Calculated properties

According to DFT-r2SCAN, monoclinic Nb6P2N (space group No. 12) has a lightness (L*) of 79, a CIE a* of 1, a b* coordinate in CIELAB colour space of 1 and a CIELAB chroma C* of 2.

At the DFT-r2SCAN level, orthorhombic Ba3Au3Zn2 (space group No. 63) shows a lightness (L*) of 82, a CIE a* of 0.00, a b* coordinate in CIELAB colour space of 6 and a CIELAB chroma C* of 6.

At the DFT-r2SCAN level, monoclinic Hf4Zn2In5 (space group No. 10) shows a lightness (L*) of 78, a CIE a* of 0.00, a b* coordinate in CIELAB colour space of 1 and a CIELAB chroma C* of 1.

According to DFT-r2SCAN, Nb2GaN (space group P63/mmc) has a lightness (L*) of 80, a CIE a* of 0.00, a b* coordinate in CIELAB colour space of 0.00 and a CIELAB chroma C* of 1.

According to DFT-r2SCAN, orthorhombic MgCuIn (space group No. 62) has a lightness (L*) of 81, a CIE a* of 11, a b* coordinate in CIELAB colour space of 7 and a CIELAB chroma C* of 13.

According to DFT-r2SCAN, trigonal MgRhAg (space group No. 156) has a lightness (L*) of 79, a CIE a* of -1, a b* coordinate in CIELAB colour space of 3 and a CIELAB chroma C* of 4.

At the DFT-r2SCAN level, tetragonal Y5Mg4Ru4 (space group No. 87) shows a lightness (L*) of 81, a CIE a* of 2, a b* coordinate in CIELAB colour space of -1 and a CIELAB chroma C* of 2.

According to DFT-r2SCAN, tetragonal Pd5Au4In (space group No. 123) has a lightness (L*) of 82, a CIE a* of 1, a b* coordinate in CIELAB colour space of 6 and a CIELAB chroma C* of 7.

According to r2SCAN+rVV10, Ra4Pd (space group P2/m) has a lightness (L*) of 81, a CIE a* of -3, a b* coordinate in CIELAB colour space of 3 and a CIELAB chroma C* of 4.

At the DFT-r2SCAN level, tetragonal NbPdAl (space group No. 107) shows a lightness (L*) of 78, a CIE a* of 1, a b* coordinate in CIELAB colour space of 3 and a CIELAB chroma C* of 3.

At the DFT-r2SCAN level, rhombohedral VMnRu4Si2 (space group No. 166) shows a lightness (L*) of 80, a CIE a* of -1, a b* coordinate in CIELAB colour space of -2 and a CIELAB chroma C* of 2.

At the DFT-r2SCAN level, ScAuSb2 (space group Cm) shows a lightness (L*) of 81, a CIE a* of 1, a b* coordinate in CIELAB colour space of 6 and a CIELAB chroma C* of 7.